Computed values

Calculations on Ba2Bi2O5 [P4/mmm] with GGA-PBEsol yield a ΔE_f of -1.94 eV atom⁻¹. With r²SCAN, we obtain for Cu3AsSe3S [R3m, No. 160] a ΔE_f of -0.21 eV atom⁻¹.